Computed values

We ran r²SCAN on GaNb4Si (space group I422) and found that its D_calc is 7.792 g/cm³, its ⟨dNN⟩ is 2.641 Å, its lattice constant a is 6.231 Å, its c-axis length is 5.154 Å and its avg. NN distance at the Nb site (15 neighbors) is 3.056 Å.